First-principles data

Within HSEsol, monoclinic intermetallic TiZn$_2$Al$_5$ (space group C2/m, monoclinic) (+1% (010) biaxial strain) is found to have a volume of 15.9 Å³/atom.
Within HSE06 hybrid DFT, tetragonal intermetallic Gd$_2$Ag$_2$In (space group P4/mbm, tetragonal) (in the unit cell of Gd$_2$Ni$_2$In) is found to have a magnetic moment of 3.01 μB/atom.
Within r²SCAN+SOC, MoAl2 (space group P6422) is found to have a density of states within about 0.2 eV of the Fermi level of 0.712 states/eV per atom.
Within HSE06+D3, monoclinic In$_2$Ga$_4$Te$_5$Se (space group Cm, monoclinic) (+3% (010) biaxial strain) is found to have a longest distance from Se to its first shell of neighbours of 2.667 Å and a strain normal to the (010) plane of -0.824 %.
Within MACE-MPA-0 (machine-learned potential), tetragonal intermetallic Ni$_2$AuAl (space group P4/mmm, tetragonal) is found to have a bulk modulus of 153 GPa.
Within r²SCAN-L, rhombohedral Al$_2$CS (space group R$\bar{3}$m, rhombohedral) is found to have a formation energy of -0.49 eV/atom.
Within PET-OMat-S (machine-learned potential), rhombohedral chromium titanium hafnium nitride (Cr$_2$Ti$_3$Hf$_2$N$_7$) (space group R3m, rhombohedral) (remark: without LO-TO splitting) is found to have a highest zone-center phonon of 561 cm-1.
tetragonal Li$_5$PS (space group P4/mmm, tetragonal) was studied in MACE-MPA-0 (machine-learned potential) (remark: without LO-TO splitting), where its highest zone-center phonon equals 437 cm-1.
rhombohedral Ga$_4$Al$_3$NAs$_6$ (space group R3m, rhombohedral) was studied in SCAN (remark: doubtful: it includes the strain energy of another functional's geometry), where its formation energy equals -0.38 eV/atom.
Within r2SCAN meta-GGA, rhombohedral MgSnC$_2$N$_4$ (space group R$\bar{3}$m, rhombohedral) is found to have a bulk modulus of 78 GPa.
Within r2SCAN meta-GGA, cubic barium tantalum oxide (BaTaO$_3$) (space group Pm$\bar{3}$m, cubic) is found to have a volume of 13.7 Å³/atom.
XeF2 (space group I4/mmm) (+0.75% uniaxial strain along [001]) was studied in r²SCAN+D3(BJ), where its hole mass (harmonic mean over directions) equals 1.519 m_e.
C16H4F6P2Se2 (space group P-1) (at 6 GPa) was studied in HSE12, where its calculated smallest direct gap equals 1.946 eV and its hole mass (harmonic mean over directions) equals 1.245 m_e.
Within r2SCAN meta-GGA, wurtzite-derived ZnSiN$_2$ (sheared by +5.4% between the [100] and [010] axes) is found to have a median energy of the optical transitions of 9.464 eV, an energy relative to the unstrained cell of 12.70 meV/atom and a shear stress of 7.296 GPa.
Cs2ThCl6 (space group Fm-3m) was studied in DD-RSH-CAM, where its calculated smallest direct gap equals 8.651 eV.
Rb2CdPbTe4 (space group P4/nbm) was studied in HSE06 hybrid DFT (remark: doubtful: it includes the strain energy of another functional's geometry), where its energy relative to the I-42m order equals 3.988 meV/atom.
Within r2SCAN meta-GGA, orthorhombic Na$_2$SeO$_4$ (space group Cmcm, orthorhombic) (under uniaxial strain of -0.75% in the [010] direction) is found to have a lattice constant a of 5.885 Å, a lattice constant b of 9.125 Å, a lattice constant c of 7.084 Å, a density of 3.299 g/cm³, a mean distance to the nearest neighbour of 1.834 Å and a shortest distance from O to its first shell of neighbours of 1.643 Å. Experiment gives unstrained Na2SeO4 (orthorhombic, Fddd) a density of 3.213 g/cm³.
tetragonal cadmium lead selenide (CdPb$_4$Se$_5$) (space group I4/mmm, tetragonal) ((110) biaxial strain, ε$_∥$ = +2%, ε$_⊥$ = 0) was studied in GFN1-xTB (tight binding), where its energy relative to the unstrained cell equals 11.59 meV/atom and its mean in-plane stress, positive in tension equals 3.228 GPa.
cubic intermetallic LiVPtHg (space group F$\bar{4}$3m, cubic) (in the unit cell of LiVPtZn) was studied in PET-OMat-S+D3(BJ) (machine-learned potential), where its bulk modulus equals 291 GPa.
monoclinic SnGeBi$_4$Te$_8$ (space group Cm, monoclinic) (under uniaxial strain of +1.5% in the [010] direction) was studied in vdW-DF-C09, where its calculated smallest direct gap equals 0.250 eV.
Within DFT-LDA, Hf2RuAl3 (space group P63/mmc) (+3.6% uniaxial strain along [11-20], other dimensions held) is found to have a calculated band gap of 0.00 eV.
Within DFT-LDA, cubic intermetallic RhPtAl$_2$ (space group Fm$\bar{3}$m, cubic) is found to have a formation energy of -0.98 eV/atom.
Within TM, rhombohedral NiGaGe$_2$O$_6$ (space group R3, rhombohedral) (in the unit cell of NiGaPb$_2$O$_6$) is found to have a magnetic moment of 0.16 μB/atom.
Within r2SCAN meta-GGA, orthorhombic intermetallic RuNiAg$_5$Al (space group Pmm2, orthorhombic) is found to have a reflectance at 589 nm of 60.45 %, a refractive index at 589 nm of 2.686, an extinction coefficient at 589 nm of 3.685, a refractive index at 193 nm of 1.302 and an extinction coefficient at 193 nm of 1.622.
monoclinic C$_6$H$_{11}$Cl$_3$O$_2$ (space group P2$_1$/c, monoclinic) (at a pressure of 1 GPa) was studied in rVV10, where its calculated smallest direct gap equals 5.256 eV.
Within PET-OMat-S (machine-learned potential), TaAu5 (space group P4/mmm) is found to have a bulk modulus of 143 GPa.
trigonal gallium aluminum arsenide (GaAl$_2$As$_3$) (space group P3m1, trigonal) was studied in DFT-LDA, where its volume equals 22.4 Å³/atom.
BePb2SnTe4 (space group P2/m) was studied in r2SCAN meta-GGA, where its formation energy equals -0.20 eV/atom.
trigonal CsKGe$_2$As$_2$ (space group P3m1, trigonal) was studied in SCAN0, where its calculated band gap equals 1.24 eV.
Within HSE06 hybrid DFT, cubic magnesium zinc cobalt sulfide (MgZnCo$_4$S$_8$) (space group F$\bar{4}$3m, cubic) (-1% (111) biaxial strain) is found to have a calculated smallest direct gap of 2.493 eV, an energy relative to the unstrained cell of 2.451 meV/atom and a mean in-plane stress, positive in tension of -2.315 GPa.
trigonal LaYSn$_2$Sb$_2$O$_{12}$ (space group P31m, trigonal) (+1.5% (0001) biaxial strain) was studied in DFT (PBEsol), where its hole mass (harmonic mean over directions) equals 3.305 m_e, its energy relative to the unstrained cell equals 4.961 meV/atom and its mean in-plane stress, positive in tension equals 3.960 GPa.
tetragonal Ge$_5$S$_2$Se$_3$ (space group I4/mmm, tetragonal) was studied in PET-MAD-S 1.6 (machine-learned potential) (remark: without LO-TO splitting), where its highest zone-center phonon equals 213 cm-1.